DFT results

Task: estimate the r²SCAN result for Mn8ZrSc3 (space group P1).
Answer: saturation magnetic polarisation J_s 0.038 T and DOS spin polarization at E_F -13 %

Q: What does r²SCAN give for Ga2CuNi5 (space group Pbam)?
A: The saturation magnetic polarisation J_s is 0.11 T and the DOS spin polarization at E_F is -62 %.